{"compound": "C2H7N", "space_group": "P2_1/c", "method": "r2SCAN+rVV10 shifted to the HSE06 gap", "refractive index n for 589 nm light polarised at 10° to the c axis": 1.56, "refractive index n along [010] at λ = 589 nm": 1.57, "real part of the refractive index at 589 nm with the electric field 14° off the a axis": 1.58}
{"compound": "La6Ir3Cu", "space_group": "P2_1/m", "method": "r2SCAN", "ΔH_f [eV/atom]": -0.60}
{"compound": "Sr2BiPtO6", "space_group": "C2/m", "method": "r2SCAN", "effective mass of holes in the c direction [m_0]": 1.5, "m*_h,b [m_0]": 2.0, "effective mass of holes normal to the (100) plane [m_0]": 25}
{"compound": "Ca5Zn4Ge", "space_group": "P4/mmm", "method": "r2SCAN", "abs. cross section per particle volume (small sphere in water, 400–700 nm) [μm²/μm³]": 32, "abs. cross section per particle volume (small sphere in water, 700–1350 nm) [μm²/μm³]": 6.1}